When the gas-phase reaction Al(CH3CH(CH2)CH3)Cl2 → Al(CH3CHCH2)Cl2 + CH3 is calculated with r2SCAN+rVV10//PBE0-D3(BJ) (remark: not checked against measurements), the reaction enthalpy at 298 K is 291.7 kJ mol⁻¹.

When the gas-phase reaction cyclo[CH(SiH3)CHCHCHCH] → cyclo[C(SiH2)CHCHCHCH] + H2 is calculated with r2SCAN+rVV10//PBE0-D3(BJ) (remark: not checked against measurements), the reaction enthalpy at 298 K is 179.6 kJ mol⁻¹.

When the gas-phase reaction AlH2(hmds) → AlH + SiMe3(NHSiMe3) (hmds: bis(trimethylsilyl)amido) is calculated with ωB97M(2)//PBE0-D3(BJ) (remark: not checked against measurements), the reaction enthalpy at 298 K is 210.6 kJ mol⁻¹.

We ran PBE0-D3(BJ)//ωB97X-D3(BJ) on the homogeneous gas reaction TaI5 + SiH2 → Ta(SiH2I)I4 (bond insertion) (remark: the same calculation in ωB97M-V missed its lab check on transition metals' reaction enthalpies; the bond is only partly broken in the product) and found that its enthalpy of reaction at 298 K is -246.1 kJ mol⁻¹.

We ran CCSD(T)//PBE0-D3(BJ) on the gas-phase reaction CH3C(CH3)O → CH3C(CH2)O + H (remark: not checked against measurements) and found that its reaction enthalpy at 298 K is 402.6 kJ mol⁻¹.

When the gas-phase reaction WCl5 + SiH3OSiOSiH3 → W(SiCl(OSiH3)2)Cl4 (second reactant: a molecular model of a twofold Si, which is a silylene; surface modeled: silica) is calculated with r2SCAN-D4//ωB97X-D3(BJ) (remark: not checked against measurements; the new group bends back onto the metal, which a surface may not allow; strong spin-orbit coupling is left out; the bond is only partly broken in the product), the enthalpy of reaction at 298 K is -187.9 kJ mol⁻¹.

When the gas-phase reaction between Al(CH3)2Cl and SiCl3 yielding Al(CH3)2 and SiCl4 by abstraction is calculated with r2SCAN-D4//ωB97X-D3(BJ), the enthalpy of reaction at 298 K is 63.2 kJ mol⁻¹.

When the gas-phase reaction La(NMe2)3 → LaH(NMe2)2 + MeN=CH2 is calculated with CCSD(T)//PBE0-D3(BJ) (remark: not checked against measurements), the reaction enthalpy at 298 K is 188.3 kJ mol⁻¹.